At the DFT (r2SCAN) level, a Ni_Cu center (site 2 of 2) in mohite (SnCu2S3) (1 out of 12) shows a cell length a of 6.651 Å, a b-axis lattice constant of 11.53 Å, a lattice parameter c of 6.641 Å, a mean distance between the dopant and its 4 nearest neighbours of 2.248 Å and a relative change in volume per atom of -0.266 %.